## tetragonal Sc3Ru2Ni (space group P4/mmm, No. 123)
SevenNet-0 (machine-learned potential) results
Voigt–Reuss–Hill shear modulus: 27.55 GPa
Young's modulus E in the Hill approximation: 76.74 GPa
single-crystal elastic constant C11: 174.0 GPa
single-crystal elastic constant C12: 86.58 GPa
single-crystal elastic constant C13: 95.76 GPa
single-crystal elastic constant C33: 170.2 GPa

## tetragonal V2Co (space group I4/mcm, No. 140)
DFT (r2SCAN) results
crystallographic density D_x: 7.181 g/cm^3
mean nearest-neighbour distance: 2.401 Å
lattice parameter a: 5.625 Å
unit-cell parameter c: 4.701 Å
mean separation ⟨d⟩ between vanadium and its 15 closest neighbors: 2.768 Å

## tetragonal Zr5Te4 (space group I4/m, No. 87)
r²SCAN+D3(BJ)-ATM+SOC results
average DOS within approximately ±0.4 eV of the Fermi level: 0.632 states/eV per atom

## Co2Pd3Ni3 (space group Cm)
DFT (PBEsol) results
lattice parameter a: 10.96 Å
lattice parameter b: 2.619 Å
unit-cell parameter c: 8.607 Å

## Lu2ZrO5, slab model of the (001) surface, ~11 Å thick, indexed on the ordered crystal's axes, outermost Lu replaced by Sc
vdW-DF2 results
VBM depth below vacuum: 5.51 eV

## triclinic Fe3Al2Si3 (space group P-1, No. 2), gallium-on-aluminum substitution (Ga_Al) (15-fold site), 1 out of 8
DFT (PBEsol) results
substitution energy E_sub: 0.41 eV

## La3Pt3Ge (space group P-1), neutral Ge vacancy, 28-atom cell, from the pure elements
hybrid DFT (HSE06) results
remark: doubtful: it includes the strain energy of another functional's geometry
E_f: 1.53 eV

## tetragonal Sc2Ga2Al (space group P4/mbm, No. 127)
DFT (PBEsol) results
average DOS within approximately ±0.4 eV of the Fermi level: 0.499 states/eV per atom